compound, system, method, remark, result
SiH3 adsorbed on the Si-terminated Mo3Si(110) surface pre-covered by 8.9 Cl nm⁻², 1.35 nm² cell, rev-vdW-DF2, "the layer rearranges into a higher form than its reference, and a lower one may exist", Bader charge on the adsorbate (net) 0.23 e; Δφ on adsorption -0.27 eV; highest adsorbate normal-mode frequency (harmonic approximation) 2199 1/cm
"SiH3(NiPr2)/Ti(0001), clean surface", "coverage 0.84 per nm², intact", r2SCAN+rVV10, "the slab's magnetism is unchecked; the slab's magnetism is probably much exaggerated; at best metastable, as a reacted form is lower in r2SCAN+rVV10; some Bader basins are ill defined", "Bader charge on the adsorbate (net, positive for electron loss) -0.17 e"